Y4FeRuNi2 (I4/mmm, tetragonal) | PBEsol | electronic density of states near the Fermi level (within about 0.2 eV): 0.474 states/eV per atom
La$_2$AlTe (P4/mmm, #123), on the lattice of La2GaTe | HSE06 | electronic density of states near the Fermi level (within about 0.2 eV): 0.678 states/eV per atom | average Fermi velocity: 3.393 10⁵ m/s
In$_3$GaN$_2$As$_2$ (P3m1, #156) | rev-vdW-DF2 | electronic density of states near the Fermi level (within about 0.2 eV): 0.094 states/eV per atom
NbP$_2$ (P6/mmm, #191) | vdW-DF3-opt2 | electronic density of states near the Fermi level (within about 0.2 eV): 0.673 states/eV per atom | average Fermi velocity: 6.392 10⁵ m/s
TiPd$_5$Si$_4$ (P4/mmm, #123), on the lattice of TiRu5Si4 | HSE06 | electronic density of states near the Fermi level (within about 0.2 eV): 0.308 states/eV per atom | electron spin polarization in an energy window around E$_F$: -1.19 % | largest atomic spin magnetic moment: 0.768 μ_B
YOsGe$_3$ (I4mm, #107) | HSE06 | electronic density of states near the Fermi level (within about 0.2 eV): 0.291 states/eV per atom
TiTa$_2$Nb$_3$C$_3$ (R3, #146) | LDA | electronic density of states near the Fermi level (within about 0.2 eV): 0.622 states/eV per atom
Ti$_5$Cr (Cmmm, #65) | HSE06 | electronic density of states near the Fermi level (within about 0.2 eV): 0.756 states/eV per atom
ZrTiCu4In2 (P4/mmm) | r2SCAN | electronic density of states near the Fermi level (within about 0.2 eV): 0.395 states/eV per atom
TiSe3 (P21/m), +1.2% shear strain between [010] and [100] | rVV10 | electronic density of states near the Fermi level (within about 0.2 eV): 0.188 states/eV per atom | energy relative to the unstrained structure: 0.181 meV/atom | shear stress: 0.227 GPa
MnP-type ZrTe | TPSS | electronic density of states near the Fermi level (within about 0.2 eV): 0.426 states/eV per atom
TiAg2 (Cmmm) | rVV10 | electronic density of states near the Fermi level (within about 0.2 eV): 0.933 states/eV per atom | electron spin polarization in an energy window around E$_F$: 21.30 % | largest atomic spin magnetic moment: 1.050 μ_B
InGa$_2$PSb$_2$ (P3m1, #156), at 6 GPa | HSE06 | electronic density of states near the Fermi level (within about 0.2 eV): 0.041 states/eV per atom
ScRuNiIn (F$\bar{4}$3m, #216) | GAM | electronic density of states near the Fermi level (within about 0.2 eV): 0.404 states/eV per atom | average Fermi velocity: 3.519 10⁵ m/s | G$_H$: 69.50 GPa | Young's modulus (Voigt–Reuss–Hill average): 175.5 GPa | C$_{11}$: 188.1 GPa | C$_{12}$: 90.62 GPa
Nb$_2$Ru$_3$Co (R$\bar{3}$m, #166) | AM05 | electronic density of states near the Fermi level (within about 0.2 eV): 1.217 states/eV per atom
In$_3$AlN$_3$Sb (P3m1, #156), on the lattice of In3AlN3As | r2SCAN | electronic density of states near the Fermi level (within about 0.2 eV): 0.113 states/eV per atom
Ta$_2$NbNi (P4/mmm, #123) | r2SCAN | electronic density of states near the Fermi level (within about 0.2 eV): 0.954 states/eV per atom | average Fermi velocity: 3.812 10⁵ m/s
CrCo2Al (Fm-3m), +2% biaxial strain in the (001) plane, other dimensions held | HSE06 | electronic density of states near the Fermi level (within about 0.2 eV): 0.719 states/eV per atom | electron spin polarization in an energy window around E$_F$: -60.77 % | largest atomic spin magnetic moment: 2.606 μ_B
Cu$_2$Co$_2$PtNi (P4/mmm, #123) | HSE06 | electronic density of states near the Fermi level (within about 0.2 eV): 0.332 states/eV per atom | electron spin polarization in an energy window around E$_F$: -30.65 % | largest atomic spin magnetic moment: 2.350 μ_B
SrMgGa$_3$ (I$\bar{4}$m2, #119) | LDA | electronic density of states near the Fermi level (within about 0.2 eV): 0.260 states/eV per atom
GeSi$_7$C$_2$ (R3m, #160) | r2SCAN | electronic density of states near the Fermi level (within about 0.2 eV): 0.070 states/eV per atom
Y4Si3Ge (Cm) | PBEsol | electronic density of states near the Fermi level (within about 0.2 eV): 0.511 states/eV per atom
La$_2$Pd$_2$PBiO$_2$ (P4mm, #99), at 10 GPa | r²SCAN+D3(BJ)-ATM | electronic density of states near the Fermi level (within about 0.2 eV): 0.392 states/eV per atom
Rh$_2$MgIn (P4/mmm, #123) | SCAN+rVV10 | electronic density of states near the Fermi level (within about 0.2 eV): 0.294 states/eV per atom | average Fermi velocity: 7.257 10⁵ m/s